Computed values

Mn3Mo (Immm) | SevenNet-0 (machine-learned potential) (remark: doubtful: it relaxed to a cell whose proportions differ from the given one's by over 8%) | lowest ω_opt(Γ) (< 0 if imaginary) 84.32 1/cm
InBSb2 (P-4m2) | PET-OMat-S (machine-learned potential) | lowest ω_opt(Γ) (< 0 if imaginary) 15.74 1/cm
MgCdS2 (P4/mmm) | PET-OMAD-S (machine-learned potential) | lowest ω_opt(Γ) (< 0 if imaginary) 76.36 1/cm
Ga4AlP4Sb (Imm2), -3% (001) biaxial strain | HSE06 | lowest ω_opt(Γ) (< 0 if imaginary) 63.31 1/cm